DFT results

We ran transition-state theory on rev-vdW-DF2//r2SCAN+rVV10 (no better than guessing on published processes) on the initial uptake of MoCl5 after the inhibitor 1-octanethiol (100 Pa; a full layer wherever it stays) on Mo(110) (bare) against a-Si3N4 terminated by NH2 at 4.3 per nm² and NH at 4.3 per nm² (precursor at 10 Pa) (remark: this method missed its lab check on sticking probabilities; first steps on ideal surfaces, not a film's selectivity; one patch of a glass that a learned potential made; the slab has a lower form; this approach missed its lab check on selectivity; uptake on Mo(110) is rough; uptake on Si3N4 may be too high) and found that its log10(R_Mo(110)/R_Si3N4) for uptake at 250 °C is -27.1 and its log10(R_Mo(110)/R_Si3N4) for uptake at 400 °C is -21.6.